Within mBEEF, AgGaSTe in Cc is found to have a mean electron effective mass of 0.13 m_e.
Pd substituting for Au (6-fold site) in Ni2AuIn2 in P3m1 (1 in 6) was studied in HSE, where its density of states within about 0.4 eV of the Fermi level equals 0.402 states/eV per atom.